DFT results

Compound; Symmetry; Theory; Result
Be2Zn3Se3TeS; Cm, monoclinic; PBEsol; compression modulus 69 GPa
ordered Hg0.5Cd0.5Se0.75Te0.25; Pm, monoclinic; SG4; V/N 30.1 Å^3/atom